DFT results

Q: What does r2SCAN+rVV10 give for a single Cu adatom on Al(111) with Ru in a quarter of its top layer (remark: the adatom is metastable, as it's lower once it enters or rearranges the surface; the adatom is partly embedded, or the surface buckles under it; the added element's arrangement is assumed)?
A: The adatom–Al bond length (shortest) at the most stable site is 2.35 angstrom, the Δz from the clean surface's topmost atom, at the most stable binding site is 0.59 angstrom and the magnitude of the adatom's Hirshfeld magnetic moment (spin only) at the lowest-energy site is 0.00 Bohr magnetons.